r²SCAN gives MgSnGe2O6 [C2/c] a formation energy of -1.9 eV/atom.